Simulation summary

formula	symmetry	system	theory	remark	result
ScGaWO6	P-31c	-	GGA-PBEsol	-	static εr 47.1
ScInO3	Pmn21	-	HSE06	doubtful	harmonic mean of the directional hole effective masses 2.543 m₀
HfAg	P4/nmm	-	vdW-DF2	-	ΔEf -0.08 eV atom⁻¹
C6H15N3O7	P21	at 1.5 GPa	LAK	-	calculated minimum direct energy gap 4.348 eV
Xe	Fm-3m	-	PBEsol+D3	doubtful	harmonic mean of the directional hole effective masses 1.174 m₀
PbZn2S3	P3m1	-	HSE06	-	V/N 24.2 A^3/atom
HfMo6P4	P-6m2	at 6 GPa	HSE06	-	density of states within about 0.4 eV of the Fermi energy 0.461 states/eV per atom
KHSO3	P-1	-	r²SCAN	doubtful	harmonic mean of the directional hole effective masses 4.456 m₀